First-principles data

We ran GGA-PBEsol on the band of the Si-O stretch of OH bonded to Si (mixed with the motion of the slab's own bonds; the higher in wavenumber of 2 such; 2 modes per cell) at the reacting site after the step Ru(chd)(CO)3 → Ru(chd)(CO)2* + CO (chd = 1,3-cyclohexadiene) on α-cristobalite SiO₂(101) with a single-silanol density of 4.9 nm⁻² (1.6 nm² cell) (remark: the product may have lower forms) and found that its average bond length for the stretching mode is 1.626 Å.